{"compound": "HfCoNiSi2", "space_group": "I-4m2", "method": "r2SCAN+SOC", "net moment [μB per atom]": 0.2}
{"compound": "MoWF10", "space_group": "P-1", "method": "HISS", "net moment [μB per atom]": 0.2}
{"compound": "MnCu₂Al", "space_group": "Fm3̄m, cubic", "system": "in the unit cell of MnNi₂Al", "experiment": "unstrained MnCu2Al (Fm-3m): saturation moment per atom 1.02 μB (printed as average moment per Mn atom)", "method": "DFT-LDA", "net moment [μB per atom]": 0.8}
{"compound": "PbFeO₃", "space_group": "Pm3̄m, cubic", "method": "PBEsol+SOC", "net moment [μB per atom]": 0.7}
{"compound": "PdV", "space_group": "Pm3̄m, cubic", "method": "DFT-LDA", "net moment [μB per atom]": 0.9}
{"compound": "NaMoCl₆", "space_group": "R3̄, rhombohedral", "system": "uniaxially strained by +2% along [0001]", "method": "OFR2", "net moment [μB per atom]": 0.1}
{"compound": "VSeBr", "space_group": "P21/m", "system": "at 6 GPa", "method": "HISS", "net moment [μB per atom]": 0.7}
{"compound": "manganese hexafluorotitanate (MnTiF₆)", "space_group": "Fm3̄m, cubic", "system": "uniaxially strained by -2% along [111]", "method": "DD-RSH-CAM", "net moment [μB per atom]": 0.6}
{"compound": "Ir₅Co₃", "space_group": "P4/mmm, tetragonal", "method": "HISS", "remark": "doubtful: the cell isn't fully relaxed", "net moment [μB per atom]": 0.9}
{"compound": "Al6MoWCo4", "space_group": "I4/mmm", "system": "on the lattice of Ti6MoWCo4", "method": "PBEsol+SOC", "net moment [μB per atom]": 0.2}
{"compound": "Fr₂MnCdBrCl₅", "space_group": "Cm, monoclinic", "method": "GGA-PBEsol", "net moment [μB per atom]": 0.5}
{"compound": "VCr₃B₈", "space_group": "P6/mmm, hexagonal", "method": "HSE", "net moment [μB per atom]": 0.5}
{"compound": "CdCo₃Ge₂", "space_group": "P6/mmm, hexagonal", "method": "GGA-PBEsol", "net moment [μB per atom]": 0.2}
{"compound": "BaCuAgVS₄", "space_group": "C2, monoclinic", "method": "HSE", "net moment [μB per atom]": 0.1}
{"compound": "Mn2AuGe", "space_group": "P4/mmm", "method": "GGA-PBEsol", "net moment [μB per atom]": 1.3}
{"compound": "CoMn7", "space_group": "Fm-3m", "system": "on the lattice of CoNi7", "method": "AM05", "net moment [μB per atom]": 0.1}
{"compound": "ZrMn₂O₆", "space_group": "P3̄1m, trigonal", "system": "10 GPa", "method": "r2SCAN+rVV10", "remark": "not the ground state", "net moment [μB per atom]": 0.7}
{"compound": "MnRhPtIn", "space_group": "F-43m", "method": "rSCAN", "net moment [μB per atom]": 1.2}
{"compound": "MnCo₂Sn₃", "space_group": "Cmmm, orthorhombic", "system": "under biaxial strain of -1% in the (100) plane", "method": "GGA-PBEsol", "net moment [μB per atom]": 0.5}
{"compound": "rhombohedral lanthanum ferrite", "system": "-3% [0001] uniaxial strain, lateral dimensions fixed", "experiment": "unstrained LaFeO3 (orthorhombic perovskite, Pnma): saturation moment per atom 0.0088 μB (single crystal, in a saturating field, weak ferromagnetic moment of canted antiferromagnet)", "method": "optB86b-vdW", "net moment [μB per atom]": 0.6}
{"compound": "ZrNbVN3", "space_group": "P6322", "method": "PBEsol+SOC", "net moment [μB per atom]": 0.1}
{"compound": "FeIr3", "space_group": "Fmmm", "method": "HSE", "net moment [μB per atom]": 1.0}
{"compound": "Fe2Co", "space_group": "P-3m1", "method": "PBEsol+SOC", "net moment [μB per atom]": 2.3}
{"compound": "ScCo2Ag", "space_group": "P4/mmm", "method": "DFT-LDA", "net moment [μB per atom]": 0.4}
{"compound": "CoGa2Se4", "space_group": "I-42m", "system": "+1.5% biaxial strain in the (001) plane", "method": "r2SCAN+rVV10", "net moment [μB per atom]": 0.0}
{"compound": "NiMnCr₄Se₈", "space_group": "F4̄3m, cubic", "method": "GGA-PBEsol", "remark": "doubtful", "net moment [μB per atom]": 1.1}
{"compound": "GdScO₂", "space_group": "R3̄m, rhombohedral", "system": "8 GPa", "method": "GGA-PBEsol", "net moment [μB per atom]": 1.8}
{"compound": "MgZrIrMn", "space_group": "F4̄3m, cubic", "method": "HSE", "net moment [μB per atom]": 1.0}
{"compound": "Cd2Fe3Si", "space_group": "R-3m", "method": "HSE12s", "net moment [μB per atom]": 1.5}
{"compound": "TiZn", "space_group": "P4/mmm", "method": "vdW-DF2", "net moment [μB per atom]": 0.0}
{"compound": "CrAu3", "space_group": "Pm-3m", "method": "PBEsol+SOC", "remark": "not the ground state", "net moment [μB per atom]": 0.0}
{"compound": "Cd2MnS3", "space_group": "P63mc", "system": "+3% biaxial strain in the (11-20) plane", "method": "r2SCAN+rVV10", "remark": "not the ground state", "net moment [μB per atom]": 0.8}